First-principles data

Within r2SCAN meta-GGA, an O atom (neighbours Ga at 1.81 Å (which has 2 O), Zn at 1.95 Å (4 O), Zn at 1.96 Å (4 O); 2.84 Å from the defect) at an O vacancy holding one H (charge -1; as H on metal; the missing O was bonded to 2 Ga and 1 Zn; nearest metals Ga at 1.7 Å, Ga at 1.8 Å, Zn at 3.1 Å, Zn at 3.3 Å and In at 3.4 Å) in a-InGaZnO4 at a low density of 5.24 g/cm³ (remark: such values missed their lab check; a learned potential made the glass; metals trap two of the electrons, and in HSE06 such forms are almost never as stable as charge +1) is found to have a C_Q (e²qQ/h) of ¹⁷O of -4.19 MHz and a quadrupolar asymmetry parameter η_Q of 0.64.